Computed values

We ran HISS on interstitial H near the interface of Al2O3 on cation-terminated In0.5Ga0.5As(001) (0.1 Å into the amorphous Al2O3 from interface 1, the upper cation-terminated (001) face of In0.5Ga0.5As against Al2O3, bonded to 1 O at charge +1, bonded to 1 O at charge -1, Fermi level at the VBM of In0.5Ga0.5As, against H2 molecules) (remark: one site in one model; the H stays a proton, with its electrons on the stack's own atoms; not checked against measurements) and found that its formation energy (charge 0) is 0.58 eV and its formation energy (charge -1) is 1.61 eV.

When interstitial Mg (Mg<sub>i</sub>) in c-BN (neutral, 1e20 defects/cm³, 300 K, relaxation-time approximation) is calculated with r²SCAN + T-matrix and Boltzmann transport (remark: this method missed its lab check), the phonon frequency (below which 50% of the heat is carried) is 4.5 THz and the phonon mean free path (below which 50% of the heat is carried) is 610 nm.

When an O atom (bonded to 2 In and 1 Ga at 1.82 to 2.22 Å) in amorphous In-Ga-Zn-O (In:Ga:Zn = 4:1:1) (defect-free, quenched sample 7) is calculated with r²SCAN with semicore states (remark: such values missed their lab check; a learned potential made the glass), the quadrupole coupling C_Q of ¹⁷O is 4.69 MHz.

We ran DD-r²SCAN + one-dimensional multiphonon theory with HSE06 coupling on Pb on Zn's site in zinc-blende ZnS (space group F-43m) (net spin 0 μB at charge +2 and 1 μB at charge +1) (remark: other routes probably dominate; such values missed their lab check badly, and real capture can be far faster) and found that its direct multiphonon capture cross-section at 300 K (hole capture at charge +1) is 6.4e-22 cm².